Calculated properties

According to r2SCAN meta-GGA, La6IrIn3 (Pnnm) has a mean Bader basin volume (La) of 26.8 Å³, a mean Bader basin volume (Ir) of 32.2 Å³ and a mean Bader basin volume (In) of 40.8 Å³.